First-principles data

amorphous SiO2 (4.1 OH/nm²) after the reaction O-H* + Ru(PhEt)(Et-chd) → O-Ru(PhEt)(Et-chd·H)*, reaction Ru(PhEt)(Et-chd·H)* + H2 → RuH(PhEt)* + Et-chd·H2, A = 1.45 nm², P = 10 Pa
functional: transition-state theory on r2SCAN+rVV10
remark: not checked against measurements; one patch of a glass that a learned potential made; the precursor's own reaction is doubtful; the slab has a lower form
Arrhenius activation energy of desorption of the gaseous product (250 °C): 0.68 eV
log10 of the prefactor of desorption of the gaseous product in s⁻¹ (250 °C): 17.4
log10 of the rate constant of desorption of the gaseous product in s⁻¹ (250 °C): 10.9